DFT results

r2SCAN+rVV10 predicts that monolayer SnO contacted by CoSi2 (111) (remark: the sheet didn't stay whole) has a unrelaxed work of separation of 1.248 J/m², a spacing of 2.28 Å, a work function of the contact of 5.321 eV and a change of vacuum level on adding the sheet of -1.632 eV.

hybrid DFT (HSE06) gives substitutional Al on the Ge site at the NiGe(212)/Ge(001) interface (1.55×10¹⁴ cm⁻²) (remark: the contact is strongly strained; an idealized interface; the same calculation in r2SCAN failed its lab check) a segregation energy (from the interior of Ge) of -1.09 eV, a segregation energy (from the interior of NiGe) of -0.14 eV and a partition energy (inside NiGe less inside Ge) of -0.95 eV.

r2SCAN+rVV10 predicts that the hexagonal BN (0001)/fcc Pd (111) interface (remark: this method missed its lab check) has an electronic permittivity of the film along the normal of 2.73.

r2SCAN+rVV10 gives P4/mbm Hf3Ge2(100) on Pm-3m Cu3Au(110) a work of separation of 3.28 J/m², a shortest distance across of 2.55 Å and a contact potential of -1.37 eV.